Calculated properties

According to HSE06+D3(BJ), neutral antisite selenium on the tellurium sublattice (next to 1 Hf and 2 Ta) in TaHfSe₂Te₂ [P1̄, #2] (24-site supercell) has an average DOS within approximately ±0.4 eV of the Fermi level of 0.359 states/eV per atom.

According to PBEsol, a neutral carbon-site vacancy (site 1 of 5) in ordered Ta₀.₅Nb₀.₅C [P1̄, #2] (vs. pure elements, 32 atoms/cell) has a formation enthalpy of 0.4 eV.

At the PBEsol level, NiRu₄Hf₅ [P4/mmm, #123] shows a c33 of 283.4 GPa, a c44 of 78.26 GPa, a νH of 0.315, a polycrystalline longitudinal sound velocity of 4.761 km/s, a polycrystalline transverse sound velocity of 2.475 km/s and an elastic Debye temperature θD of 325.0 K.

At the HSE06 level, Ga₂IrV₃Zr₂ [Imm2, #44] shows a net magnetization of 0.8 Bohr magnetons per atom.

According to LDA, a neutral In-on-Ga antisite (site 2 of 3) in InGa5P6 [Pmm2] (24-atom cell, from the pure elements) (remark: doubtful: it includes the strain energy of another functional's geometry) has a formation enthalpy of 0.4 eV.

At the SCAN level, a substitutional platinum impurity at the iridium site in ZnIrMg₆ [I4/mmm, #139] (Pt doping level: 20%) shows an average DOS within approximately ±0.4 eV of the Fermi level of 0.307 states/eV per atom.

According to r2SCAN, a substitutional silver impurity at the palladium site (next to 2 Mn, 2 Ni and 8 Pd) in NiPd₆Mn [P4/mmm, #123] (1 of 24 replaced) has a lattice constant a of 3.871 angstrom, a unit cell dimension c of 7.774 angstrom and a ⟨d⟩ from the doped site to its 12 NNs of 2.759 angstrom.

At the r2SCAN+SOC level, a substitutional cadmium impurity at the tin site (site 1 of 2) in Sn₃AgPd₁₂ [P4/mmm, #123] (1 of 6 replaced) shows an average DOS within approximately ±0.4 eV of the Fermi level of 0.697 states/eV per atom.

At the PBEsol level, the (100) surface of Ag8Al3 [C2/m] (8.8 Å film) shows a specific surface energy of 1.3 J/m^2.

According to HISS, a neutral Se vacancy (site 4 of 5) in NbW3S3Se5 [Pm] (24-atom cell) (remark: doubtful: the average over energy may be far from the value at the Fermi level itself, and can even change the other way) has an average DOS within approximately ±0.4 eV of the Fermi level of 0.099 states/eV per atom.

According to vdW-DF-cx, Zr₃O [R3̄c, #167] has an average DOS within approximately ±0.4 eV of the Fermi level of 0.620 states/eV per atom.

At the PBEsol level, Sn₂V (0001) [P6₄22, #181] (film 9.7 angstroms in thickness) (remark: doubtful) shows an average nearest-neighbor distance of 2.790 angstrom, a slab thickness between the outermost nuclei of 7.644 angstrom and a minimum distance between any two atoms of 2.713 angstrom.